Simulation summary

We ran r²SCAN on HSE06 geometries on a substitutional Lu impurity at the Hf site complexed with a substitutional Sn impurity at the Hf site in monoclinic hafnium oxide (charge 0, spin 1/2, about C1 symmetry, nucleus: Hf with 7 O at 2.03 to 2.21 Å, 2.21 Å from the atom with the most spin) (remark: the isotropic part lacks core polarization) and found that its isotropic ¹⁷⁷Hf hyperfine coupling a is -10.1 MHz and its axial ¹⁷⁷Hf hyperfine coupling b (A∥ = a + 2b) is -0.47 MHz.